Calculated properties

1. amorphous InGaZnO4 with a low mass density of 4.75 g cm⁻³, O atom (bonded to 1 In and 2 Ga; 3.80 Å from the defect) at interstitial H (charge +1; as a hydroxyl; nearest metals Zn at 2.4 Å, Zn at 2.4 Å, Ga at 2.7 Å, In at 2.9 Å and Zn at 3.4 Å): LAK on r2SCAN geometries (remark: such values missed their lab check; a learned potential made the glass) C_Q (e²qQ/h) of ¹⁷O 4.27 MHz
2. amorphous In-Ga-Zn oxide (In:Ga:Zn = 3:1:2), O atom (bonded to 1 In and 3 Zn at 1.99 to 2.11 Å), defect-free, quenched sample 4: LAK on r2SCAN geometries (remark: such values missed their lab check; a learned potential made the glass) C_Q (e²qQ/h) of ¹⁷O -2.55 MHz
3. amorphous phase of In-Ga-Zn-O with 5:1:6 cation stoichiometry, O atom (bonded to 3 In at 2.03 to 2.23 Å), quenched sample no. 2, free of defects: r2SCAN with semicore states (remark: such values missed their lab check; a learned potential made the glass) C_Q (e²qQ/h) of ¹⁷O 5.39 MHz
4. amorphous phase of In-Ga-Zn-O with 5:1:3 cation stoichiometry, O atom (bonded to 3 In and 1 Zn; 2.81 Å from the defect) at an O vacancy holding one H (charge +1; as H on metal; the missing O was bonded to 2 In, 1 Ga and 1 Zn; nearest metals Ga at 2.0 Å, In at 2.3 Å, In at 2.5 Å, Zn at 2.5 Å and In at 3.4 Å): HSE06 on r2SCAN geometries (remark: such values missed their lab check; a learned potential made the glass) C_Q (e²qQ/h) of ¹⁷O -3.54 MHz
5. amorphous phase of In-Ga-Zn-O with 1:1:4 cation stoichiometry, O atom (of a hydroxyl; neighbours Zn at 1.99 Å (which has 4 O), Zn at 2.04 Å (5 O), Zn at 2.14 Å (5 O); H at 0.984 Å; 0.98 Å from the defect) at interstitial H (charge +1; as a hydroxyl; nearest metals Zn at 2.3 Å, Zn at 2.4 Å, Zn at 2.4 Å, Zn at 2.6 Å and Zn at 2.7 Å): LAK on r2SCAN geometries (remark: such values missed their lab check; a learned potential made the glass; includes a lasting rearrangement of the glass) C_Q (e²qQ/h) of ¹⁷O -5.73 MHz, EFG asymmetry parameter η 0.23
6. amorphous In2O3 (a-In2O3), O atom (bonded to 3 In; 3.63 Å from the defect) at interstitial H (charge +1; as a hydroxyl; nearest metals In at 2.6 Å, In at 2.6 Å, In at 2.6 Å, In at 3.1 Å and In at 3.5 Å): r2SCAN meta-GGA (remark: such values missed their lab check; a learned potential made the glass) C_Q (e²qQ/h) of ¹⁷O 5.59 MHz, EFG asymmetry parameter η 0.54
7. amorphous Ga2O3, O atom (bonded to 3 Ga at 1.89 to 1.92 Å), defect-free, quenched sample 1: HSE06 on r2SCAN geometries (remark: such values missed their lab check; a learned potential made the glass) C_Q (e²qQ/h) of ¹⁷O 7.41 MHz
8. amorphous phase of In-Ga-Zn-O with 4:1:1 cation stoichiometry, O atom (bonded to 2 In and 2 Zn; 3.71 Å from the defect) at interstitial H (charge -1; as a hydroxyl; nearest metals In at 2.3 Å, Zn at 2.4 Å, In at 2.5 Å, Zn at 2.5 Å and In at 2.7 Å): r2SCAN meta-GGA (remark: such values missed their lab check; a learned potential made the glass; it may ionize in a larger cell; metals trap two of the electrons, and in HSE06 such forms are almost never as stable as charge +1; the sign means little, as η is near 1) C_Q (e²qQ/h) of ¹⁷O 1.65 MHz, EFG asymmetry parameter η 0.99
9. amorphous Ga-Zn-O with Ga:Zn = 1:2, O atom (bonded to 2 Ga and 1 Zn; 3.05 Å from the defect) at an O vacancy (charge 0; the missing O was bonded to 1 Ga and 3 Zn; nearest metals Zn at 1.5 Å, Ga at 1.7 Å, Zn at 2.0 Å, Zn at 3.1 Å and Zn at 3.2 Å): HSE06 on r2SCAN geometries (remark: such values missed their lab check; a learned potential made the glass) C_Q (e²qQ/h) of ¹⁷O 4.13 MHz
10. amorphous In-Ga oxide (In:Ga = 3:1), O atom (bonded to 2 In and 1 Ga at 1.82 to 2.15 Å), defect-free, quenched sample 3: HSE06 on r2SCAN geometries (remark: such values missed their lab check; a learned potential made the glass) C_Q (e²qQ/h) of ¹⁷O 5.74 MHz
11. amorphous phase of In-Ga-Zn-O with 2:1:2 cation stoichiometry, O atom (bonded to 1 In and 3 Ga; 2.95 Å from the defect) at an O vacancy (charge 0; the missing O was bonded to 1 In, 1 Ga and 1 Zn; nearest metals Ga at 1.6 Å, Zn at 1.6 Å, In at 2.0 Å, In at 3.5 Å and Ga at 3.6 Å): r2SCAN meta-GGA (remark: such values missed their lab check; a learned potential made the glass) C_Q (e²qQ/h) of ¹⁷O -2.29 MHz, EFG asymmetry parameter η 0.20
12. amorphous phase of In-Ga-Zn-O with 2:1:1 cation stoichiometry, O atom (bonded to 2 In, 1 Ga and 1 Zn; 3.22 Å from the defect) at interstitial H (charge -1; as H on metal; nearest metals Zn at 1.7 Å, In at 2.0 Å, Ga at 2.7 Å, In at 3.2 Å and In at 3.3 Å): LAK on r2SCAN geometries (remark: such values missed their lab check; a learned potential made the glass; usually not the lowest form at this charge) C_Q (e²qQ/h) of ¹⁷O -3.71 MHz
13. amorphous phase of In-Ga-Zn-O with 2:2:1 cation stoichiometry, O atom (bonded to 2 In and 2 Zn at 1.98 to 2.27 Å), quenched sample no. 4, free of defects: r2SCAN with semicore states (remark: such values missed their lab check; a learned potential made the glass) C_Q (e²qQ/h) of ¹⁷O 3.44 MHz
14. amorphous phase of In-Ga-Zn-O with 1:3:6 cation stoichiometry, O atom (bonded to 2 In, 1 Ga and 1 Zn; 2.80 Å from the defect) at an O vacancy (charge 0; the missing O was bonded to 2 In, 1 Ga and 1 Zn; nearest metals Zn at 1.8 Å, In at 1.8 Å, Ga at 2.3 Å, In at 2.6 Å and Zn at 3.3 Å): HSE06 on r2SCAN geometries (remark: such values missed their lab check; a learned potential made the glass; it may ionize in a larger cell; the sign means little, as η is near 1) C_Q (e²qQ/h) of ¹⁷O 2.00 MHz
15. amorphous In-Ga-Zn oxide (In:Ga:Zn = 1:1:2), O atom (bonded to 1 In and 3 Zn at 1.94 to 2.28 Å), defect-free, quenched sample 6: r2SCAN meta-GGA (remark: such values missed their lab check; a learned potential made the glass) C_Q (e²qQ/h) of ¹⁷O -2.82 MHz, EFG asymmetry parameter η 0.35
16. amorphous In-Ga-O with In:Ga = 1:5, O atom (bonded to 1 In and 2 Ga; 2.30 Å from the defect) at an O vacancy holding two H (charge +2; as one H on metal and a hydroxyl; the missing O was bonded to 3 Ga; nearest metals Ga at 2.0 Å, Ga at 2.2 Å, Ga at 2.6 Å, Ga at 3.2 Å and Ga at 3.4 Å): HSE06 on r2SCAN geometries (remark: such values missed their lab check; a learned potential made the glass) C_Q (e²qQ/h) of ¹⁷O 6.28 MHz